Calculated properties

YRh2Si in Cmcm
functional: DFT (r2SCAN)
400–700 nm absorption cross section per volume of a sphere in water in the small-particle limit: 16 μm²/μm³
700–1350 nm absorption cross section per volume of a sphere in water in the small-particle limit: 4.3 μm²/μm³

Ca2Pt3ZnGe4 in P-4m2
functional: DFT (r2SCAN)
400–700 nm absorption cross section per volume of a sphere in water in the small-particle limit: 26 μm²/μm³
700–1350 nm absorption cross section per volume of a sphere in water in the small-particle limit: 6.1 μm²/μm³

La3CoSb in Pm-3m
functional: r2SCAN+rVV10
400–700 nm absorption cross section per volume of a sphere in water in the small-particle limit: 14 μm²/μm³
700–1350 nm absorption cross section per volume of a sphere in water in the small-particle limit: 8.0 μm²/μm³

ScHfAg2Sn2 in P3m1
functional: DFT (r2SCAN)
400–700 nm absorption cross section per volume of a sphere in water in the small-particle limit: 13 μm²/μm³
700–1350 nm absorption cross section per volume of a sphere in water in the small-particle limit: 4.2 μm²/μm³